Computed values

CaFe8In4V2O24 (space group #164); r2SCANh; density: 5.10 g/cm³; energy above competing phases: 39 meV/atom
LaCo2F7 (space group #8); r2SCAN+U; density: 5.28 g/cm³; energy above competing phases: 133 meV/atom